Simulation summary

crystal & symmetry & case & theory & remark & result \\
\hline
gaseous BMe3(SMe2) & - & name: (dimethyl sulfide)trimethylboron & CCSD(T)//ωB97X-D3(BJ) & not checked against measurements; the ion is at best metastable; a dipole-bound anion wouldn't show in this basis & AEA to a weakly bound anionic complex of fragments -0.04 eV \\
cubic HfC & Fm-3m & C-site Cd, rich limits set by the pure elements or spontaneous vacancies, ignoring other compounds & r2SCAN & not checked against measurements & defect formation energy of dissolved Cd, Hf-rich chemical potentials, bulk Cd reference 4.70 eV; defect formation energy of dissolved Cd, C-rich chemical potentials, bulk Cd reference 6.15 eV \\
wurtzite AlN & P6$_3$mc & Ge–Y defect pair (Ge$_{\mathrm{Al}}$–Y$_{\mathrm{Al}}$), charge 0, spin 1/2, about C1 symmetry, nucleus: Y with 5 N at 2.16 to 2.93 Å, part of the defect, 2.92 Å from the atom with the most spin & PBEsol on HSE06 geometries & this charge is never the stable one; the isotropic part lacks core polarization & ⁸⁹Y Fermi contact coupling a$_{iso}$ -15.6 MHz; Y-89 axial HFCC b (A∥ = a$_{iso}$ + 2b) -5.59 MHz \\
bare Ta(110) surface & - & ordered monolayer of the carboxylic acid C12H24O3 (R-COOH → RCOO* + ½ H2, R = 11-hydroxyundecyl), 5.21 molecules per nm², 2 per cell & r2SCAN+rVV10 on rev-vdW-DF2 geometries & not checked against measurements & bare-surface work function Φ$_0$ 5.00 eV \\
H$_2$ adsorbate on molybdenum (321) with ethylbenzene preadsorbed at an areal density of 1.8 nm⁻² & - & 1.67 nm² cell, PhEt: ethylbenzene & rev-vdW-DF2 & it may split as it lands & adsorbate net charge from Bader charge analysis -0.21 e; adsorption-induced work function change -0.02 eV; top harmonic vibrational frequency of the adsorbed species 2170 cm⁻¹ \\
the reaction CHCHCHCHCHCH* → CHCHCHCHCCH* + H* on W(110) & - & - & harmonic transition-state theory on rev-vdW-DF2 & this method missed its lab check on barriers & log10 k$_{fwd}$ (s⁻¹) at 200 °C 12.2; log10 k$_{fwd}$ (s⁻¹) at 300 °C 12.3; log10 k$_{fwd}$ (s⁻¹) at 400 °C 12.4; lg(k$_{rev}$/s⁻¹) at 300 °C, site-normalised, unit coverages 3.3 \\
aqueous cleavage of the Si-O bond of SiF-O at a bridgehead of the cage Si(OSiH2O)3SiH (a cluster model of SiO2) by HF & - & 3 further explicit waters, etchant at 1 mol/L, associative path & LC-ωPBE-D3(BJ)/SMD//B3LYP-D4 & this method missed its lab check & reactant-complex free energy at 25 °C, referenced to the free reactants 33.6 kJ mol⁻¹; Gibbs free energy of the first transition state (Si-F bond formation and H transfer) relative to the separated reactants at 25 °C 57.5 kJ mol⁻¹; Gibbs free energy of the first intermediate (adduct) relative to the separated reactants at 25 °C 37.9 kJ mol⁻¹; free energy of intermediate 2 (an adduct) with respect to the isolated reactants at 25 °C 40.3 kJ mol⁻¹; Gibbs energy ΔG of the Si–O bond-breaking transition state TS3 at 25 °C referenced to infinitely separated reactants 43.7 kJ mol⁻¹; product-complex free energy at 25 °C, referenced to the free reactants 15.6 kJ mol⁻¹ \\
reaction Ni(CH2CHCH2)Cp(g) + SiCl4(g) + 3 H2(g) → NiSi(s) + CpH(g) + CH3CHCH2(g) + 4 HCl(g) & - & - & ωB97M-V with measured sublimation enthalpies and rev-vdW-DF2's formation energy of the solid & this method missed its lab check & reaction enthalpy at 298 K 0.46 eV \\